Calculated properties

Task: estimate the DFT (r2SCAN) result for an O atom (neighbours Ga at 1.91 Å (which has 5 O), Zn at 2.01 Å (4 O), Zn at 2.03 Å (4 O), Zn at 2.19 Å (5 O)) in a-InGaZnO4 at a low density of 5.53 g/cm³ (undefected host, quenched structure no. 5) (remark: not checked against measurements; a learned potential made the glass).
Answer: O 1s binding energy shift in the initial-state approximation, relative to the O mean in the pristine film 0.36 eV

Task: estimate the DD-RSH-CAM result for Ni(i) in monoclinic indium aluminum nitride InAl7N8 (space group Cm, No. 8) (ordered phase of the alloy) (remark: a lower state may be missing; this method missed its lab check).
Answer: maximum stable charge state 2 e and lower limit of the stable charge states 0.00 e